DFT results

formula, space group, case, method, remark, result
wurtzite AlN, P63mc, "O on N's site next to Sc on Al's site, in its lowest form at each charge", HSE, not checked against measurements, "algebraically smallest eigenvalue of P_ij, the elastic dipole tensor, in the 0 charge state (positive if the crystal expands) 7.7 eV; median of the three elastic dipole tensor eigenvalues for the defect with charge 0 (positive when the crystal tends to expand) 10.4 eV; P_1 in the 0 charge state (elastic dipole principal values ordered P_1 ≥ P_2 ≥ P_3, positive for dilatation of the crystal) 12.2 eV"
diamond-cubic germanium, -, "substitutional silver (Ag_Ge), lowest-energy structure taken separately for each charge", HSE, the spin is unsure, "lowest principal value of the elastic dipole tensor for q = +1, E_F = E_VBM (positive = expansive) -1.6 eV; intermediate principal value of the elastic dipole tensor (positive = expansive) for charge state +1, Fermi level at the VBM -1.6 eV; largest principal elastic dipole component, q = +1, Fermi level referenced to and set at the VBM (positive sign for lattice dilation) 10.8 eV"
alpha-alumina, No. 167, "aluminum-site magnesium complexed with oxygen-site nitrogen (Mg_Al–N_O), lowest-energy structure taken separately for each charge", DD-r²SCAN, the supercell may bias an open shell's anisotropy; not checked against measurements, "lowest principal value of the elastic dipole tensor for q = +1, E_F = E_VBM (positive = expansive) 5.8 eV; intermediate principal value of the elastic dipole tensor (positive = expansive) for charge state +1, Fermi level at the VBM 14.7 eV; largest principal elastic dipole component, q = +1, Fermi level referenced to and set at the VBM (positive sign for lattice dilation) 22.3 eV"
zinc-blende silicon carbide, -, "silicon-site arsenic complexed with a silicon vacancy (As_Si–V_Si), in the lowest-lying minimum on its diffusion path", r²SCAN, a rival form or path lies close; not checked against measurements, "algebraically smallest eigenvalue of P_ij, the elastic dipole tensor, in the 0 charge state (positive if the crystal expands) -27.5 eV; median of the three elastic dipole tensor eigenvalues for the defect with charge 0 (positive when the crystal tends to expand) -2.4 eV; P_1 in the 0 charge state (elastic dipole principal values ordered P_1 ≥ P_2 ≥ P_3, positive for dilatation of the crystal) 6.2 eV"
tetragonal germanium dioxide, -, "germanium-site gallium complexed with an oxygen vacancy (Ga_Ge–V_O), lowest-energy structure taken separately for each charge", HSE, not checked against measurements, "lowest principal value of the elastic dipole tensor for q = +1, E_F = E_VBM (positive = expansive) -0.8 eV; intermediate principal value of the elastic dipole tensor (positive = expansive) for charge state +1, Fermi level at the VBM 8.5 eV; largest principal elastic dipole component, q = +1, Fermi level referenced to and set at the VBM (positive sign for lattice dilation) 12.8 eV"
rutile SnO2, P42/mnm, "interstitial Ar, in the lowest form on its migration path", HSE, not checked against measurements, "algebraically smallest eigenvalue of P_ij, the elastic dipole tensor, in the 0 charge state (positive if the crystal expands) 11.3 eV; median of the three elastic dipole tensor eigenvalues for the defect with charge 0 (positive when the crystal tends to expand) 18.4 eV; P_1 in the 0 charge state (elastic dipole principal values ordered P_1 ≥ P_2 ≥ P_3, positive for dilatation of the crystal) 18.4 eV"
C, Fd-3m, "Al on C's site next to Mg on C's site, in its lowest form at each charge", HSE, -, "lowest principal value of the elastic dipole tensor for q = -1, E_F = E_VBM (positive = expansive) 16.4 eV; intermediate principal value of the elastic dipole tensor (positive = expansive) for charge state -1, Fermi level at the VBM 64.4 eV; largest principal elastic dipole component, q = -1, Fermi level referenced to and set at the VBM (positive sign for lattice dilation) 64.4 eV"
zinc-blende AlAs, F-43m, "In on Al's site next to a vacancy of Al, in the lowest form on its migration path", r²SCAN, a rival form or path lies close; not checked against measurements, "lowest principal value of the elastic dipole tensor for q = -3, E_F = E_VBM (positive = expansive) -0.4 eV; intermediate principal value of the elastic dipole tensor (positive = expansive) for charge state -3, Fermi level at the VBM 0.4 eV; largest principal elastic dipole component, q = -3, Fermi level referenced to and set at the VBM (positive sign for lattice dilation) 1.0 eV"
bixbyite indium oxide, No. 206, "oxygen-site tellurium (Te_O), lowest-energy structure taken separately for each charge", HSE, not checked against measurements, "lowest principal value of the elastic dipole tensor for q = +2, E_F = E_VBM (positive = expansive) 19.6 eV; intermediate principal value of the elastic dipole tensor (positive = expansive) for charge state +2, Fermi level at the VBM 23.7 eV; largest principal elastic dipole component, q = +2, Fermi level referenced to and set at the VBM (positive sign for lattice dilation) 33.0 eV"
wurtzite gallium nitride, -, "nitrogen-site fluorine complexed with gallium-site magnesium (F_N–Mg_Ga), lowest-energy structure taken separately for each charge", HSE, not checked against measurements, "lowest principal value of the elastic dipole tensor for q = +1, E_F = E_VBM (positive = expansive) 6.8 eV; intermediate principal value of the elastic dipole tensor (positive = expansive) for charge state +1, Fermi level at the VBM 9.7 eV; largest principal elastic dipole component, q = +1, Fermi level referenced to and set at the VBM (positive sign for lattice dilation) 10.9 eV"
rock-salt TiC, Fm-3m, Be on Ti's site, RPBE, not checked against measurements, "P_min, lowest principal value of the elastic dipole tensor P_ij (P > 0 for expansion) -2.6 eV; second-largest principal component of the elastic dipole tensor (positive if the defect expands the lattice) -2.6 eV; maximum eigenvalue of the elastic dipole tensor P_ij (positive = expansive) -0.5 eV"
monoclinic gallium oxide, -, "oxygen-site sulfur complexed with a native oxygen interstitial (S_O–O_i), lowest-energy structure taken separately for each charge", DD-r²SCAN, not checked against measurements, "algebraically smallest eigenvalue of P_ij, the elastic dipole tensor, in the 0 charge state (positive if the crystal expands) 20.2 eV; median of the three elastic dipole tensor eigenvalues for the defect with charge 0 (positive when the crystal tends to expand) 22.8 eV; P_1 in the 0 charge state (elastic dipole principal values ordered P_1 ≥ P_2 ≥ P_3, positive for dilatation of the crystal) 31.7 eV"